tetragonal ordered Mg0.6Zn0.4O in No. 139; PBEsol; min. optical phonon freq. at Γ (imag. as negative): 115.1 cm^-1; directionally averaged lattice thermal conductivity κL at 300 K: 13.07 W/(m K); in-plane (⊥ c) lattice thermal conductivity at 300 K: 14.55 W/(m K); average lattice thermal conductivity of the isotopically pure crystal at 300 K: 13.34 W/(m K)
Ta2PtAg3 in R-3m; PET-MAD-S 1.6 (machine-learned potential); formation energy from the elements: 0.35 eV atom⁻¹
rhombohedral ScAlO3 (scandium aluminate) in No. 167; PBEsol (remark: without LO-TO splitting); highest phonon wavenumber at q = 0 (without LO–TO splitting): 749 cm^-1
orthorhombic ordered Si0.5Ge0.125Sn0.375 in No. 25; HSE06; calculated Eg (direct): 0.502 eV
CsLiPtF6 in P312; PBEsol (remark: doubtful); harmonic mean of the directional hole effective masses: 6.109 m₀
V2Cu3Pd3 in C222; PBEsol (remark: not the ground state); Voigt-Reuss-Hill Poisson ratio ν_VRH: 0.324; vL (polycrystal): 5.550 km/s; polycrystalline transverse sound velocity: 2.834 km/s; Debye temperature from elastic constants: 402.2 K
hexagonal SrZnGa intermetallic in No. 194; PBEsol; compression modulus: 38 GPa
ScNiGe in P-62m; LDA; DOS near EF (about ±0.2 eV): 0.603 states/eV per atom